Y2Bi2Se3Te3 (Cm), nanosheet, 2-layer
functional: DFT (LDA)
remark: doubtful
ionization potential: 3.81 eV

Bi2Te3-type In2Te3 (R-3m), sheet, 3 layers
functional: DFT (LDA)
E_vac − EF: 5.45 eV

NbMo3As4 (Pm), P_As center (site 1 of 4), -1% biaxial strain in the (001) plane (indexed on the ordered cell), 1 in 16
functional: DFT-PBE
remark: doubtful: it includes the strain energy of another functional's geometry
energy of substitution: -0.80 eV

TiVO4 (Pmn2_1), (1 0 0) surface, thickness t = 7.4 Å
functional: DFT-PBEsol
E_vac − EF: 4.73 eV

TiIrO4 (Cmmm), neutral V_Ti center, 24-atom host supercell, chemical potentials taken from the elemental phases
functional: DFT-r2SCAN
remark: doubtful: it includes the strain energy of another functional's geometry
formation energy E_f: 10.86 eV

CoPtNi (Imm2), (010) surface, 3.6 Å film
functional: DFT-PBEsol
DOS within ~0.2 eV of EF: 1.523 states/eV per atom
spin polarisation of the electronic states near the Fermi level: -74.97 %
largest on-site spin moment: 2.022 μ_B

Hf2ZrTiSi8 (Pm), neutral Ti_Hf center (site 2 of 2), calculated in a cell of 24 atoms
functional: DFT-PBEsol
DOS within ~0.4 eV of EF: 0.256 states/eV per atom

α-MgCl2 (R-3m), sheet, 2 layers
functional: PBE+D3(BJ)
cleavage energy Ecl: 0.21 J/m^2

ZnSc2O4 spinel
functional: MACE-MPA-0+D3(BJ) (machine-learned potential)
enthalpy of formation: -3.12 eV per atom

Sn2Ge2SeS7, nanosheet
functional: DFT-PBEsol
⟨dNN⟩: 2.458 Å
separation of the outermost nuclei along the surface normal: 3.015 Å
unit-cell parameter a: 7.079 Å
unit-cell parameter b: 12.29 Å
avg. distance from Se to its 3 NNs: 2.589 Å
avg. distance from S to its 3 NNs: 2.495 Å

Ca3MnO4 (C2/m), (0 1 0) surface, thickness t = 5.0 Å
functional: PBE+U
computed E_gap: 0.00 eV

SnSi2O6 (C2), P_O center (site 2 of 3), substituted fraction x = 1/24
functional: revPBE
remark: doubtful: it includes the strain energy of another functional's geometry
energy of substitution: 5.36 eV

hexagonal CaLi2, (10-10) surface, thickness t = 15.9 Å
functional: DFT-PBEsol
DOS within ~0.2 eV of EF: 0.740 states/eV per atom

PbCdSeTe (R3m), neutral Cd vacancy, 28-atom cell
functional: DFT-PBEsol
computed maximum bandgap in the neighbourhood of the Fermi energy: 0.265 eV
computed energy gap between occupied and unoccupied states: 0.000 eV

wurtzite zinc telluride, (10-10) surface, thickness t = 7.5 Å
functional: WC
ionization potential: 5.32 eV
measured: ZnTe (cubic): ionisation energy = 5.76 eV (298 K, photoelectric threshold)

Ru2CoNiAl4 (R-3m), neutral Al-on-Co antisite, 32-atom cell
functional: DFT-PBE
average displacement of first-nearest-neighbor atoms away from the defect site: 0.109 Å
largest displacement of a host atom: 0.115 Å

Pb4S2SeTe (P-1), neutral V_Se center, calculated in a cell of 32 atoms
functional: HSE06@PBE
computed maximum bandgap in the neighbourhood of the Fermi energy: 0.453 eV
computed energy gap between occupied and unoccupied states: 0.453 eV

face-centered cubic silver
functional: DFT-PBE
DOS within ~0.4 eV of EF: 0.291 states/eV per atom

zirconium nitride chloride, neutral V_Zr center in a sheet, 24-atom host supercell, chemical potentials taken from the elemental phases
functional: DFT-PBEsol
formation energy E_f: 12.48 eV

CdZn2O3 (C2), (100) surface, 10.2 Å film
functional: MACE-MPA-0 (machine-learned potential)
γ_surf: 0.79 J/m^2

SiSn (Imm2), neutral V_Si center (site 1 of 3), calculated in a cell of 30 atoms
functional: DFT-r2SCAN
average displacement of first-nearest-neighbor atoms away from the defect site: -0.198 Å
largest displacement of a host atom: 0.398 Å

Si7Ge (P-43m), Ga substituting for Ge, 1 in 4
functional: WC
remark: doubtful: it includes the strain energy of another functional's geometry
energy of substitution: 0.50 eV

Ge3Si3N8 (R3)
functional: TPSS
computed maximum bandgap in the neighbourhood of the Fermi energy: 2.874 eV
computed energy gap between occupied and unoccupied states: 2.874 eV

SiGe (P2_1), Sb_Si center (site 7 of 8), substituted fraction x = 1/16
functional: DFT-PBE
remark: doubtful
energy of substitution: 0.85 eV

iron platinum, (110) thin film, ~8 Å thick, outermost Fe replaced by Mo
functional: DFT-PBE
remark: doubtful
E_vac − EF: 4.82 eV

MgZnSe2, (11-20) thin film, ~8 Å thick, outermost Se replaced by Te
functional: DFT-PBEsol
⟨dNN⟩: 2.462 Å
separation of the outermost nuclei along the surface normal: 7.281 Å
shortest interatomic distance between a substituted site and the remainder of the film: 2.552 Å

TiNbSi4 (F222)
functional: revPBE
DOS within ~0.2 eV of EF: 0.255 states/eV per atom

Na2CaOF2 (P4/mmm), neutral Na vacancy, 24-atom cell
functional: DFT-PBE
largest on-site spin moment: 0.264 μ_B

wurtzite MgSe (P63mc), (11-20) surface, 10.6 Å film
functional: HSE06@PBE
ionization potential: 6.82 eV

CuPt-type GaInAs2, (11-20) surface, thickness t = 4.2 Å
functional: DFT-HSE06
computed E_gap: 2.32 eV
measured: Ga0.5In0.5As (alloy, F-43m): band gap = 0.72 eV (polycrystal, 300 K, direct, n = 5e16 to 2.5e18 cm-3, photoconductivity)

ScZnAlO4 (R3m)
functional: DFT (LDA)
V/N: 10.5 Å3/atom

Cd4Zn2TeS5 (C2)
functional: Stillinger-Weber (force field)
V/N: 24.5 Å3/atom